Computed values

Crystal	System	Functional	Remark	Result
Tm-doped polar orthorhombic Hf0.5Zr0.5O2 (Pca2₁) with Tm on 6.25% of cation sites and charge-compensating vacancies on 1.56% of O sites	stress-free cell, one SQS of composition Hf15Zr15Tm2O63, uniform +P to -P reversal, polar ↔ spacer layers	r2SCAN meta-GGA	not checked against measurements; the band's highest image may be no saddle	ΔEsw (switching barrier) 48.7 meV per formula unit
Hf0.5Zr0.5O2 (polar orthorhombic, No. 29) doped with Sc and W on 6.25% and 3.12% of the cation sites respectively	stress-free cell, one SQS of composition Zr15Hf14Sc2WO64, uniform +P to -P reversal, polar ↔ spacer layers	HSE06 on r2SCAN+rVV10 geometries	not checked against measurements; may be too low, as this method's own top may lie elsewhere; another path to the same state is lower	ΔEsw (switching barrier) 40.2 meV per formula unit
ZrO2 (polar orthorhombic, No. 29) doped with Sr and W on 6.25% and 6.25% of the cation sites respectively	σ = 0, Zr28Sr2W2O64 SQS (one configuration), lowest path found for P reversal of 32 f.u., no constraint on the path	DFT-LDA	not checked against measurements; its saddle is one of uniform reversal	ΔEsw (switching barrier) 10.5 meV per formula unit
wurtzite Zn0.67Mg0.33O with 8.33% of the anions replaced by S	σ = 0, Zn32Mg16O44S4 SQS (one configuration), lowest path found for P reversal of 48 f.u., no constraint on the path	r2SCAN+rVV10	not checked against measurements	ΔEsw (switching barrier) 58.7 meV per formula unit
wurtzite AlN co-doped with Zn (8.33% of cation sites) and Ti (8.33% of cation sites)	(0001) layer, -2% biaxial strain, one quasi-random Al40Zn4Ti4N48 structure, lowest polarization-inversion path found with no constraint on the path, 48 formula units	r2SCAN meta-GGA	not checked against measurements	ΔEsw (switching barrier) 84.9 meV per formula unit
polar orthorhombic (Pca21) Hf0.75Zr0.25O2 with Sc on 12.5% of the cation sites and compensating vacancies on 3.12% of the O sites	stress-free, one quasi-random Hf21Zr7Sc4O62 cell, uniform polarization reversal with oxygen crossing the cation planes, through Pbcm	r2SCAN meta-GGA	not checked against measurements	ΔEsw (switching barrier) 192.8 meV per formula unit; ΔE(reversed − initial), same dopant site occupancy 14.2 meV per formula unit; spontaneous polarization Ps (half the switched charge along c) 73.1 μC/cm²
polar orthorhombic (Pca21) HfO2 with Al on 12.5% of the cation sites and compensating vacancies on 3.12% of the O sites	(111) film at -2% biaxial strain, one quasi-random Hf28Al4O62 cell, uniform polarization reversal with the polar and spacer layers swapping roles	r2SCAN meta-GGA	not checked against measurements; a more distorted form of the stress-free polar phase is lower; probably an upper bound	ΔEsw (switching barrier) 12.5 meV per formula unit
wurtzite ZnS doped with 25% Mg on the cation sites	zero pressure, single Zn36Mg12S48 SQS realization, uniform (no nucleation or domain walls) switching through the layered hexagonal structure	DFT-LDA	not checked against measurements	ΔEsw (switching barrier) 275.7 meV per formula unit; ΔE(reversed − initial), same dopant site occupancy 0.2 meV per formula unit
Ba-doped polar orthorhombic ZrO2 (Pca2₁) with Ba on 6.25% of cation sites and charge-compensating vacancies on 3.12% of O sites	(001) layer, +2% biaxial strain, one quasi-random Zr30Ba2O62 structure, lowest polarization-inversion path found with no constraint on the path, 32 formula units	HSE06 on r2SCAN+rVV10 geometries	not checked against measurements	ΔEsw (switching barrier) 50.8 meV per formula unit
polar orthorhombic (Pca21) HfO2 with La on 6.25% of the cation sites and H on 3.12% of the anion sites	stress-free, one quasi-random Hf30La2O62H2 cell, uniform polarization reversal with the polar and spacer layers swapping roles	HSE06 on r2SCAN+rVV10 geometries	not checked against measurements; may be too low, as this method's own top may lie elsewhere	ΔEsw (switching barrier) 53.2 meV per formula unit
wurtzite AlN co-doped with Zn (16.7% of cation sites) and Si (16.7% of cation sites)	ε = +3% (biaxial), (0001) film, Al32Zn8Si8N48 SQS supercell, collective wurtzite-to-wurtzite inversion via the layered-hexagonal geometry	DFT-LDA	not checked against measurements	ΔEsw (switching barrier) 287.9 meV per formula unit; ΔE(reversed − initial), same dopant site occupancy -0.3 meV per formula unit; spontaneous polarization Ps (half the switched charge along c) 126.0 μC/cm²
ZrO2 (polar orthorhombic, No. 29) doped with Ba and Mo on 3.12% and 3.12% of the cation sites respectively	stress-free, one Zr30BaMoO64 SQS, homogeneous ferroelectric reversal along the tetragonal-mediated path	DFT (PBEsol)	not checked against measurements	ΔEsw (switching barrier) 27.3 meV per formula unit; ΔE(reversed − initial), same dopant site occupancy -12.1 meV per formula unit; spontaneous polarization Ps (half the switched charge along c) 52.2 μC/cm²
polar orthorhombic (Pca21) Hf0.75Zr0.25O2 with Ti on 3.12% of the cation sites	stress-free, one quasi-random Hf23Zr8TiO64 cell, uniform polarization reversal with the polar and spacer layers swapping roles	DFT-LDA	not checked against measurements; another path to the same state is lower	ΔEsw (switching barrier) 129.0 meV per formula unit
HfO2 (polar orthorhombic, No. 29) doped with Y and Nb on 6.25% and 6.25% of the cation sites respectively	(001) thin film, in-plane biaxial strain +2%, one Hf28Y2Nb2O64 quasirandom supercell, homogeneous ferroelectric switching along the polar/spacer layer-exchange path	r2SCAN meta-GGA	not checked against measurements	ΔEsw (switching barrier) 6.0 meV per formula unit; ΔE(reversed − initial), same dopant site occupancy -1.6 meV per formula unit; spontaneous polarization Ps (half the switched charge along c) 42.1 μC/cm²
nitrogen-doped polar orthorhombic Hf0.5Zr0.5O2 (space group Pca2_1), N on 3.12% of anion sites, compensating V_O on 1.56% of O sites	ε = +2% (biaxial), (111) film, Hf16Zr16O61N2 SQS supercell, uniform P reversal, oxygen moving across the cation planes via a Pbcm structure	HSE06 on r2SCAN+rVV10 geometries	not checked against measurements	ΔEsw (switching barrier) 204.2 meV per formula unit
wurtzite GaN co-doped with Sr (12.5% of cation sites) and Sn (12.5% of cation sites)	σ = 0, Ga36Sr6Sn6N48 SQS (one configuration), lowest path found for P reversal of 48 f.u., no constraint on the path	r2SCAN+rVV10	not checked against measurements	ΔEsw (switching barrier) 79.3 meV per formula unit